Q: What does AFQMC on the volume (with the RPA's size correction) give for Be4Te3Se (P-4m2)?
A: The B0 (AFQMC) is 67 GPa, the AFQMC equilibrium volume is 20.92 A^3/atom and the relative AFQMC correction to the equilibrium volume is -1.4 %.

Q: What does AFQMC on the volume (with the RPA's size correction) give for Fr2KSb (P4/nmm)?
A: The B0 (AFQMC) is 14 GPa, the AFQMC equilibrium volume is 44.76 A^3/atom and the relative AFQMC correction to the equilibrium volume is -0.9 %.

Q: What does AFQMC on the volume (with the RPA's size correction) give for InScS₂ (P6₃/mmc)?
A: The B0 (AFQMC) is 54 GPa, the AFQMC equilibrium volume is 22.21 A^3/atom and the relative AFQMC correction to the equilibrium volume is -1.4 %.